First-principles data

Calculations on a film of WP2(021) on cubic ZnS(110) with r2SCAN+rVV10 yield a shortest distance across the interface of 2.10 angstrom and an interface dipole of 0.30 eV.

With r2SCAN+rVV10, we obtain for monolayer GaSe on TiS2 an unrelaxed work of separation W_sep of 0.239 J m-2, a sheet-to-surface distance of 3.403 angstrom, a WF of the contact of 5.983 eV and a vacuum level with the sheet relative to that without it of -0.272 eV.